LaTiSbO6 (space group #149) by r2SCAN meta-GGA → mass density 5.48 g/cm3, formation energy ΔEcp relative to the most competing phases 8 meV atom⁻¹, cohesive energy (E_coh) 5.98 eV per atom
Cu2Ti5O11 (space group #2) by r2SCAN meta-GGA → mass density 3.87 g/cm3, formation energy ΔEcp relative to the most competing phases 62 meV atom⁻¹, cohesive energy (E_coh) 6.27 eV per atom
TiOsIrGa (space group #42), non-spin-polarized by r2SCAN meta-GGA → mass density 14.68 g/cm3, cohesive energy (E_coh) 6.42 eV per atom
Sc14Se6S15 (space group #11) by r²SCAN+rVV10 → mass density 3.45 g/cm3, formation energy ΔEcp relative to the most competing phases 50 meV atom⁻¹, cohesive energy (E_coh) 5.56 eV per atom
NaPd2Si2 (space group #139) by r2SCAN meta-GGA → mass density 5.72 g/cm3, formation energy ΔEcp relative to the most competing phases 25 meV atom⁻¹, cohesive energy (E_coh) 4.21 eV per atom, density of states at the Fermi level 0.38 per eV per atom
Na2Ga2SiSe6 (space group #140) by r²SCAN+rVV10 → mass density 4.21 g/cm3, formation energy ΔEcp relative to the most competing phases 5 meV atom⁻¹, cohesive energy (E_coh) 3.55 eV per atom
GdInGe30Te24Se8 (space group #8) by r²SCAN+rVV10 → mass density 5.97 g/cm3, formation energy ΔEcp relative to the most competing phases 76 meV atom⁻¹, cohesive energy (E_coh) 3.42 eV per atom, density of states at the Fermi level 0.02 per eV per atom
Ni9Pt4SiTe25 (space group #143) by r2SCAN meta-GGA → mass density 8.01 g/cm3, formation energy ΔEcp relative to the most competing phases 33 meV atom⁻¹, cohesive energy (E_coh) 3.50 eV per atom, density of states at the Fermi level 0.43 per eV per atom